DFT results

Formula, Case, Method, Remark, Result
interstitial C atom close to the interface between SiO2 and 4H-SiC(11-20), "0.9 Å into the amorphous SiO2 from interface 1, bonded to 1 C + 2 Si at charge +2, bonded to 1 C + 2 Si at charge -2, Fermi level at the VBM of 4H-SiC, against graphite", HISS, one site in one model; not checked against measurements, defect formation energy in charge state +1 2.97 eV
asymmetric Σ11 (554)/(-1-18) [1-10] tilt grain boundary in face-centered cubic copper, -, DFT (PBEsol), not checked against measurements; may depend on the cell's size, separation energy 2.98 J/m²
cleavage of the Si-O bond in the hydrogen silsesquioxane model cluster SiH2(OH)-OSiH3 by aqueous HF, "3 further explicit waters, etchant at 1 mol/L, associative path", B3LYP-D4/C-PCM, this method missed its lab check, "Gibbs free energy rise ΔG (25 °C, between the two barrier-defining points of ωB97M-V) 55.0 kJ/mol"
bond scission in CNH2* to give NH2* and a carbon adatom on the Ru/Si-terminated (110) facet of RuSi in its CsCl-type phase, -, optB88-vdW//rev-vdW-DF2, the same calculation in rev-vdW-DF2 missed its lab check; the surface itself rearranges, activation energy from the adsorbed reactant 1.19 eV